DFT results

At the r²SCAN+rVV10 level, the reaction O-H* + Ru(C6H6)(chd) → O-Ru(chd)(C6H6·H)* (Ru(C6H6)(chd) = (benzene)(1,3-cyclohexadiene)ruthenium) on a-HfO2 slab with 6.7 surface OH per nm² (cell footprint 1.19 nm²) (remark: one patch of a glass that a learned potential made) shows a Bader charge of the reacting O atom at the transition state of -1.27 e, a Bader charge of the reacting H atom at the transition state of 0.38 e, a Bader charge of the reacting Ru atom at the transition state of 0.75 e and a Bader charge of the reacting C atom at the transition state of -0.13 e.

According to r²SCAN+rVV10, the reaction O-H* + Hf(MeCp)2Me2 → O-Hf(MeCp)2Me* + CH4 (Hf(MeCp)2Me2 = dimethylbis(methylcyclopentadienyl)hafnium) at a full inhibitor layer of bis(dimethylamino)dimethylsilane (bound by SiMe2(NMe2)2 + H* → SiC4H12N* + C2H7N; 2.1 per nm²) on a-SiO2 slab with 4.1 surface OH per nm² (cell footprint 1.45 nm²) (remark: one patch of a glass that a learned potential made; the slab has a lower form) has a Bader charge of the reacting O atom at the transition state of -1.50 e, a Bader charge of the reacting H atom at the transition state of 0.52 e, a Bader charge of the reacting Hf atom at the transition state of 2.18 e and a Bader charge of the reacting C atom at the transition state of -0.48 e.

According to r²SCAN+rVV10, the reaction O-H* + SiH(NMe2)3 → O-SiH(NMe2)2* + HNMe2 (first ligand exchange) on hydroxylated α-Al2O3(0001), with 15.3 bridging OH per nm² (1.37 nm² cell) has a Bader charge of the reacting O atom at the transition state of -1.61 e, a Bader charge of the reacting H atom at the transition state of 0.54 e, a Bader charge of the reacting Si atom at the transition state of 3.08 e and a Bader charge of the reacting N atom at the transition state of -1.38 e.

At the r²SCAN+rVV10 level, the reaction O-H* + Ru(tmm)(CO)3 → O-Ru(CO)3(tmm·H)* (Ru(tmm)(CO)3 = tricarbonyl(trimethylenemethane)ruthenium) at a full inhibitor layer of acetylacetone (enol) (bound by Hacac + OH* → C5H7O2* + H2O; 2.0 per nm²), less one molecule per cell, on a-TiO2 slab with 4.1 surface OH per nm² (cell footprint 1.46 nm²) (remark: one patch of a glass that a learned potential made) shows a Bader charge of the reacting O atom at the transition state of -1.06 e, a Bader charge of the reacting H atom at the transition state of 0.25 e, a Bader charge of the reacting Ru atom at the transition state of 0.96 e and a Bader charge of the reacting C atom at the transition state of -0.19 e.